crystal, space group, functional, electronic density of states near the Fermi level (within about 0.2 eV) [states/eV per atom]
InGa2NSb2, Cm, DFT (LDA), 0.154